Simulation summary

At the PBEsol+SOC level, epsilon-NbN (pressurized to 1.5 GPa) shows a mean density of states in a window of roughly ±0.2 eV centred on E_F of 0.570 states/eV per atom.